Calculations on indium substituting for tin (4-fold site) in Ca2Pt4ZnSn3 in C222, no. 21 (1 in every 9 substituted) with LDA yield a density of states within about 0.4 eV of the Fermi level of 0.494 states/eV per atom.

With PBEsol, we obtain for a neutral rhodium vacancy in Rh3Bi2S2 in R-3m, no. 166 (supercell of 28 atoms) a density of states within about 0.4 eV of the Fermi level of 0.486 states/eV per atom.

With HSE06, we obtain for the (010) facet of AgCu6 in Immm, no. 71 (film 5.2 angstroms in thickness) a work function of 4.25 eV.

With r2SCAN, we obtain for the (100) facet of Hf2WSi2 in P4/mbm, no. 127 (film 9.9 angstroms in thickness) a surface energy of 2.75 J/m2.

Calculations on Ti substituting for Hf (6-fold site) in Hf3Co4Ge4 in C2/m (1 in 9) with optB88-vdW (remark: doubtful: it includes the strain energy of another functional's geometry) yield a substitution energy of 0.31 eV.

Calculations on AgCu2MnSe4 in I-42m, no. 121 with r2SCAN yield a lattice constant a of 5.653 Å and a lattice constant c of 11.16 Å.

Calculations on Ba2Pb2Hf3ZrO12 in P-4m2, no. 115 with PBEsol (remark: doubtful) yield a hole mass (harmonic mean over directions) of 1.582 m_e.

With HSEsol, we obtain for a (11-20) film of Rb4BeP2 (about 9 Å thick (on the ordered crystal's own axes), with Mg for the outermost Be) an ionization potential of 2.98 eV.